With PET-OMat-S (machine-learned potential), we obtain for rhombohedral TaSi₆C₇ (R3m, rhombohedral) a lowest optical phonon at the zone centre (negative if imaginary) of 63.58 cm⁻¹.